First-principles data

- Si(111), with one H on each top Si atom, reaction Si-H* + BCl3 → Si-BCl2* + HCl (ligand exchange on a hydrogen-ended surface), 1.15 nm² cell: rev-vdW-DF2//r²SCAN+rVV10 (remark: not checked against measurements) E<sub>a</sub> (from the adsorbed state) 1.46 eV, relative energy of the TS (separated reactants = 0) 1.19 eV, reverse activation energy relative to the adsorbed products 0.80 eV, overall ΔE‡ including the desorption step (greatest rise from any state to any that follows it) 1.46 eV
- magnesium at the Σ5 (310)[001] symmetric tilt grain boundary in fcc aluminum, one solute atom per 1.01 nm²: PBEsol (remark: only its sign in r2SCAN was checked against measurements) ΔW<sub>sep</sub> per solute atom (Rice-Wang), solute at the most stable site of either fracture surface, negative for embrittlement 0.10 eV
- loss of a C atom from COH* to the Ru(10-11) surface, leaving OH* + C*: optB88-vdW//rev-vdW-DF2 (remark: the same calculation in rev-vdW-DF2 missed its lab check) intrinsic activation energy of the surface step, from the adsorbed reactant 1.01 eV
- single B_Al defect 2.8 Å beneath the Al-terminated RuAl(100) surface: BEEF-vdW on rescaled rev-vdW-DF2 geometries (remark: the same calculation in rev-vdW-DF2 missed its lab check on pure metals) reaction energy of B-for-Al substitution by BH<sub>3</sub> gas, with 3/2 H<sub>2</sub>(g) and solid Al as by-products 1.52 eV, solute segregation energy (zero at the corresponding site 5.8 Å deep, negative where this site is more stable) 0.24 eV
- amorphous TiO<sub>2</sub> with 4.1×10¹⁴ OH/cm², reaction O-H* + Mo(MeCp)(CO)2(NO) → O-Mo(CO)2(NO)* + MeCpH (Mo(MeCp)(CO)2(NO) = dicarbonyl(methylcyclopentadienyl)(nitrosyl)molybdenum), 1.46 nm² cell, gas at 10 Pa: transition-state theory on HSE06-D3(BJ)//r²SCAN+rVV10 (remark: r2SCAN+rVV10 missed its lab check on sticking probabilities; one patch of a glass that a learned potential made) log10 of the site-normalized net reaction rate in s⁻¹ at 150 °C, with competing channels neglected -3.3, log10 of the site-normalized net reaction rate in s⁻¹ at 250 °C, with competing channels neglected -2.1, log10 of the site-normalized net reaction rate in s⁻¹ at 350 °C, with competing channels neglected -1.5, log10 of the site-normalized net reaction rate in s⁻¹ at 450 °C, with competing channels neglected -1.3
- dissociation of adsorbed CH<sub>3</sub>C(O)CHC(CH<sub>2</sub>)O into adsorbed CH<sub>2</sub>C(O)CHC(CH<sub>2</sub>)O and H on Mo(111): RPBE//rev-vdW-DF2 (remark: not checked against measurements) ΔE<sub>rxn</sub> (species adsorbed separately) -0.35 eV
- an O vacancy near the interface of amorphous Al2O3 on amorphous InGaZn4O7, 2.6 Å into the amorphous InGaZn4O7 from interface 2, total charge +1, reaction: H in the O vacancy → the vacancy + H on a nearby anion: HSE06 + transition-state theory with a kT/h prefactor (remark: one path at one site in one model; not checked against measurements) log10 of the ZPE-corrected forward rate constant in s⁻¹ at 125 °C -6.3, log10 of the ZPE-corrected forward rate constant in s⁻¹ at 400 °C 1.8
- SiH<sub>2</sub>OC(CH<sub>3</sub>)(CHC(CH<sub>3</sub>)(O))* → SiHOC(CH<sub>3</sub>)(CHC(CH<sub>3</sub>)(O))* + H* on the Si-terminated (011) surface of MnP-type RhSi (b < a < c): harmonic transition-state theory on r²SCAN+rVV10//rev-vdW-DF2 (remark: the same calculation in rev-vdW-DF2 missed its lab check on barriers) log₁₀ of the forward rate constant k<sub>f</sub> (s⁻¹) at 200 °C 11.3, log₁₀ of the forward rate constant k<sub>f</sub> (s⁻¹) at 300 °C 11.7, log₁₀ of the forward rate constant k<sub>f</sub> (s⁻¹) at 400 °C 12.0, base-10 logarithm of the per-site reverse rate constant in s⁻¹ at 300 °C and unit coverages 10.1
- low quartz (SiO<sub>2</sub>), defect pair of the H interstitial and Ge substituting for Si, charge 0, spin 1/2, about C1 symmetry, nucleus: O with 1 Si at 1.62 Å and 1 Ge at 1.80 Å, 1.8 Å from the atom with the most spin: DD-PBE0 on HSE06 geometries (remark: this charge is never the stable one) ¹⁷O hyperfine coupling (A<sub>xx</sub> + A<sub>yy</sub> + A<sub>zz</sub>)/3 -60.3 MHz, uniaxial hyperfine constant b of the oxygen-17 nucleus (A∥ = a + 2b) -19.1 MHz, electric quadrupole interaction constant eQV_zz/h of O-17 -5.42 MHz, ∫(ρ↑ − ρ↓) dV over the atom's Voronoi cell 0.106 electrons
- BaNiSn3 (I4mm), r2SCAN structure: LAK + Boltzmann transport with a constant mean free path (remark: the same calculation in r2SCAN missed its lab check) initial slope dρ_H/dB of the ordinary Hall resistivity for B ∥ a at 295 K (negative if electron-like) 1.19 ×10⁻¹⁰ m³/C, low-field ordinary Hall coefficient R<sub>H</sub> at 295 K for B ∥ c 2.34 ×10⁻¹⁰ m³/C, ordinary Hall effect (OHE) coefficient averaged over orientations at 295 K (weak field, negative for electrons) 1.57 ×10⁻¹⁰ m³/C
- antipolar orthorhombic (Pbca) Hf0.75Zr0.25O2 with uncompensated vacancies on 4.69% of the O sites, stress-free, one quasi-random Hf24Zr8O61 cell: HSE06 on r²SCAN+rVV10 geometries (remark: not checked against measurements) highest occupied energy level vs. that of the polar Pca2_1 polymorph, aligned on the anions -0.01 eV, E<sub>CBM</sub> − E<sub>CBM</sub>(polar Pca21 phase), aligned at the anions 0.10 eV
- N dangling bond (backed by two Si) near the interface of Si<sub>3</sub>N<sub>4</sub> on Si(001), 1.6 Å into the amorphous Si3N4 from interface 1, total charge 0, reaction: N• + H2 → N-H + H: r²SCAN + transition-state theory with a kT/h prefactor (remark: one path at one site in one model; the bonds that change differ from those named; not checked against measurements) log10 of the ZPE-corrected forward rate constant in s⁻¹ at 125 °C -1.5, log10 of the ZPE-corrected forward rate constant in s⁻¹ at 400 °C 4.6, log10 of the ZPE-corrected reverse rate constant in s⁻¹ at 125 °C 4.2, log10 of the ZPE-corrected reverse rate constant in s⁻¹ at 400 °C 8.0
- amorphous 4:2:3 indium-gallium-zinc oxide, O atom (bonded to 2 In and 1 Ga; 3.23 Å from the defect) at an O vacancy holding two H (charge 0; as two H on metals; the missing O was bonded to 4 In; nearest metals In at 2.1 Å, In at 2.2 Å, In at 2.6 Å, In at 2.6 Å and In at 3.3 Å): HSE06 on r²SCAN geometries (remark: such values missed their lab check; a learned potential made the glass) ¹⁷O quadrupole coupling C_Q (eQV_zz/h) 5.61 MHz
- WC (P-6m2, #187), Ru diffusion by exchange with a vacancy, on C's site, paired with a vacancy of C, rich limits set by the pure elements or spontaneous vacancies, ignoring other compounds: optB86b-vdW on r²SCAN geometries (remark: the same calculation in r2SCAN missed its lab check; an upper bound; diffusion in real samples may be far faster) E<sub>a</sub> for diffusion, equilibrium c<sub>v</sub>, W-rich 4.40 eV, E<sub>a</sub> for diffusion, equilibrium c<sub>v</sub>, C-rich 4.89 eV
- Ni<sub>2</sub>Si (Pnma, #62), W substituting for Ni, the 4c Ni site whose nearest neighbor is Si at 2.32 Å: PBEsol (remark: not checked against measurements) relative formation energy of W (most stable site = 0) under extreme Ni-rich conditions, at which a native defect forms at no energy cost 0.35 eV, relative formation energy of W (most stable site = 0) under extreme Si-rich conditions, at which a native defect forms at no energy cost 0.00 eV, formation energy relative to the most stable W site, at the midpoint of the chemical potential range 0.00 eV
- a-InGaZnO<sub>4</sub> at a low density of 5.53 g/cm³, Zn atom (bonded to 4 O; 3.57 Å from the defect) at an O vacancy holding one H (charge +1; as H on metal; the missing O was bonded to 1 In and 2 Zn; nearest metals Zn at 1.5 Å, Zn at 1.6 Å, In at 2.5 Å, Ga at 2.9 Å and Zn at 3.4 Å): HSE06 on r²SCAN geometries (remark: such values missed their lab check; a learned potential made the glass) C_Q(⁶⁷Zn) 25.9 MHz
- a free-standing (10-10) film of 6 cation layers cut from wurtzite (P63mc) ZnO, 2×1 cell, with 2 × (O replaced by 2 F) on each face per 34 Å² cell: r²SCAN+rVV10 (remark: not checked against measurements; the k-mesh can miss a band edge) electron affinity measured from the bulk E<sub>C</sub> to the mean of the two surface vacuum levels 6.77 eV
- CH<sub>2</sub>CH<sub>2</sub>CH<sub>2</sub>CH<sub>2</sub>CH<sub>2</sub>CH<sub>2</sub> ring adsorbed on the silicon-terminated (10-11) face of hexagonal MoSi<sub>2</sub>: detailed balance with unit sticking on r²SCAN+rVV10//rev-vdW-DF2 (remark: the same calculation in rev-vdW-DF2 missed its lab check on binding energies) log10(k<sub>des</sub>/s⁻¹) at 200 °C 10.7, log10(k<sub>des</sub>/s⁻¹) at 300 °C 11.4, log10(k<sub>des</sub>/s⁻¹) at 400 °C 11.8
- amorphous 1:1:2 indium-gallium-zinc oxide, O atom (bonded to 1 Ga and 2 Zn; 3.71 Å from the defect) at an O vacancy holding one H (charge -1; as H on metal; the missing O was bonded to 2 In and 2 Zn; nearest metals In at 1.7 Å, Zn at 1.9 Å, Zn at 2.0 Å, Zn at 2.6 Å and Zn at 3.3 Å): HSE06 on r²SCAN geometries (remark: such values missed their lab check; a learned potential made the glass; it may ionize in a larger cell; metals trap two of the electrons, and in HSE06 such forms are almost never as stable as charge +1; includes a lasting rearrangement of the glass) ¹⁷O quadrupole coupling C_Q (eQV_zz/h) 4.42 MHz
- hydroxylated α-Al2O3(0001), with 15.3 bridging OH per nm², after replacing 0.7 OH per nm² by Cl, reaction OH(surface) + 1/2 Cl2(g) → Cl(surface) + 1/2 O2(g) + 1/2 H2(g), 1.37 nm² cell: HSE06//r²SCAN+rVV10 (remark: not checked against measurements) cumulative average reaction energy up to this coverage, starting from zero 1.96 eV
- amorphous 3:1:1 indium-gallium-zinc oxide, O atom (bonded to 3 In; 3.77 Å from the defect) at interstitial H (charge +1; as a hydroxyl; nearest metals In at 2.5 Å, In at 2.8 Å, In at 2.9 Å, In at 3.1 Å and In at 3.1 Å): LAK on r²SCAN geometries (remark: such values missed their lab check; a learned potential made the glass) ¹⁷O quadrupole coupling C_Q (eQV_zz/h) 2.73 MHz
- ScAl (Pm-3m), H migration by the interstitial mechanism, no tunneling, under 1 bar of H2, as if the solution stayed dilute and no compound formed: r²SCAN+rVV10 + harmonic transition-state theory on rescaled r²SCAN geometries and vibrations (remark: not checked against measurements) common logarithm of the permeability coefficient in atoms per metre per second at 100 °C 13.0, common logarithm of the permeability coefficient in atoms per metre per second at 400 °C 15.9, common logarithm of the permeability coefficient in atoms per metre per second at 800 °C 17.3
- NiSi(111), Ni/Si-terminated: cyclo[C(CHCH<sub>3</sub>)CCHCHCH]* → cyclo[C(CCH<sub>3</sub>)CCHCHCH]* + H*: harmonic transition-state theory on optB88-vdW//rev-vdW-DF2 (remark: the same calculation in rev-vdW-DF2 missed its lab check on barriers) log₁₀ of the forward rate constant k<sub>f</sub> (s⁻¹) at 200 °C 3.5, log₁₀ of the forward rate constant k<sub>f</sub> (s⁻¹) at 300 °C 5.4, log₁₀ of the forward rate constant k<sub>f</sub> (s⁻¹) at 400 °C 6.7, base-10 logarithm of the per-site reverse rate constant in s⁻¹ at 300 °C and unit coverages 5.1
- clean monoclinic HfO<sub>2</sub>(-111) slab, F atom (bonded to 2 Hf of the surface) of reacted XeF2 (split into Xe (on Hf) and 2 × F (on Hf)), coverage 0.76 per nm²: r²SCAN+rVV10 (remark: other products may be lower) shortest F(adsorbate)–Hf(surface) bond length 2.01 angstrom, longest F–Hf bond length to the surface 2.37 angstrom, z − z(top heavy atom of the adsorbate-free surface) 0.2 angstrom
- Lu<sub>3</sub>Ni<sub>2</sub>Ge<sub>3</sub> (Cmcm, #63), r2SCAN structure, axes a < b < c: PBEsol + Boltzmann transport with a constant mean free path (remark: the same calculation in r2SCAN missed its lab check; so anisotropic that a polycrystal's value can lie far from the mean) Hall carrier concentration n<sub>H</sub> at 295 K (from the magnitude of the mean R<sub>H</sub>) 1.38 ×10²² cm⁻³, μ<sub>H</sub>(295 K) per nm of mean free path 1.62 cm2/V·s
- InN, H substituting for N, charge +2, no free-carrier scattering, 1e20 defects/cm³: r²SCAN + T-matrix and Boltzmann transport (remark: this method missed its lab check on dopants that give free carriers; the defect's scattering is probably a little low; rough, as an atom is too loosely held to be harmonic) in-plane (⊥ c) lattice thermal conductivity at 300 K 38.6 W/m·K, lattice thermal conductivity along the c axis at 300 K 39.8 W/m·K
- a-Ga-Zn-O (cation ratio Ga:Zn = 1:1), O atom (bonded to 2 Ga; 2.79 Å from the defect) at an O vacancy (charge 0; the missing O was bonded to 1 Ga and 3 Zn; nearest metals Zn at 1.5 Å, Ga at 1.7 Å, Zn at 1.8 Å, Zn at 2.5 Å and Ga at 3.3 Å): LAK on r²SCAN geometries (remark: such values missed their lab check; a learned potential made the glass) ¹⁷O quadrupole coupling C_Q (eQV_zz/h) -4.40 MHz
- coincidence interface of Ru(0001) with Ti(0001), matched at 16:13 surface cells, rotated by 13.9°, Ti strained by 2.2% and 2.2%: RPBE (remark: not checked against measurements; an idealized interface) cleavage energy within the Ru, with the interfacial Ru layer remaining attached 3.63 J m-2
- free pair of neutral chromium and rhenium atoms, lowest electronic state found, head-on collision, by centre-of-mass energy: scalar-relativistic PBE0 (remark: not checked against measurements; lacks spin-orbit coupling, which matters here) closest-approach distance at 1 eV 1.713 angstrom, closest-approach distance at 3 eV 1.594 angstrom, closest-approach distance at 10 eV 1.429 angstrom, closest-approach distance at 30 eV 1.254 angstrom, closest-approach distance at 100 eV 1.040 angstrom
- zinc-blende Ge<sub>0.5</sub>Si<sub>0.5</sub>, Gd substituting for Si: r²SCAN with HSE06 band edges (remark: not converged with the cell's size; a charge may not be stable; this method missed its lab check on levels) ZPL position for electron capture by a center of charge 0 0.59 eV, relaxation energy for electron capture in charge state 0 0.25 eV, ⟨ħω⟩ (e⁻ capture, initial q = 0) 18 meV, S (Huang–Rhys, lower bound) for e⁻ capture at q = 0 13.8, classical barrier height E<sub>b</sub> for radiationless electron capture at defect charge 0 0.12 eV, full width at half maximum of the emission band at 300 K for electron capture at charge 0 0.27 eV
- gas-phase reaction [AlF3]2 → 2 AlF3: PBE0-D3(BJ) heat of dissociation at 298 K 199.1 kJ mol⁻¹, reaction entropy ΔS<sub>r</sub> (298 K, 1 bar) 167 J/(mol K)
- a-In-Zn-O (cation ratio In:Zn = 1:2), 24 In atoms, defect-free, quenched sample 1: r2SCAN (remark: not checked against measurements; a learned potential made the glass) mean initial-state In 1s BE shift of the 13 atoms with 5 O nearest neighbors (vs. the overall In mean) 0.05 eV, mean initial-state In 1s BE shift of the 11 atoms with 6 O nearest neighbors (vs. the overall In mean) -0.06 eV